Simulation summary

Calculations on the (100) surface of iridium oxide (IrO<sub>2</sub>) [P4<sub>2</sub>/mnm] (t<sub>film</sub> = 4.5 Å) with PBEsol yield an electron work function of 6.09 eV.